Calculated properties

r2SCAN gives trigonal SrZn2As2 (P-3m1) an electron effective mass of 0.17 m₀.

HSE06 gives Cs3Ba2NpS6 (C2/m) a calculated band-gap energy of 1.81 eV.